Calculated properties

Compound  Space group  Functional  Electron-phonon coupling constant λ  Electrons' mean free path at 300 K [nm]
nickel monoiodide  Fm-3m  r2SCAN  0.445  5.402